DFT results

1. V_O–F complex near the a-Al2O3/a-SiO2 interface, z = 5.2 Å into amorphous Al2O3, with z = 0 at interface 1: DFT-r2SCAN (remark: one site in one model; includes a wider rearrangement of the stack; not checked against measurements) binding energy of F relative to a free F atom (positive if bound), charge state +1 before and after binding 7.83 eV
2. alpha-aluminum(III) oxide, O-site F paired with Al-site Ca (F_O–Ca_Al), charge -1, spin 1/2, about C1 symmetry, nucleus: Al with 5 O at 1.81 to 2.04 Å, 2.72 Å from the atom with the most spin: PBEsol on HSE06 geometries (remark: this charge is never the stable one) ²⁷Al nuclear quadrupole coupling constant (NQCC) -4.93 MHz, atomic spin population (Voronoi partitioning) 0.077 electrons
3. HfO2(-111) (monoclinic, fluorinated, F coverage 18.3 nm⁻²), surface F atom (bonded to Hf; 0.5 Å below the adsorbate-free surface's top heavy atom) beside intact adsorbed ZnEt2, areal coverage of 0.76 per square nanometer: PBEsol ΔSCF on r2SCAN+rVV10 geometries (remark: its lab check passed, but had no case like this; the surface is metastable, as it has a lower form; a bond of the surface opens) F 1s binding energy (referenced to the vacuum level of the adsorbate-free surface, calibrated to one measured line) 691.01 eV
4. amorphous In-Zn mixed oxide with a molar In-to-Zn ratio of 1:2, O atom (bonded to 3 In and 1 Zn; 3.46 Å from the defect) at an O vacancy holding one H (charge -1; as H on metal; the missing O was bonded to 2 In and 2 Zn; nearest metals Zn at 1.9 Å, In at 2.1 Å, Zn at 2.4 Å, In at 2.5 Å and Zn at 2.9 Å): LAK on r2SCAN geometries (remark: such values missed their lab check; a learned potential made the glass; it may ionize in a larger cell; metals trap two of the electrons, and in HSE06 such forms are almost never as stable as charge +1; includes a lasting rearrangement of the glass; the sign means little, as η is near 1) ¹⁷O C_Q -2.60 MHz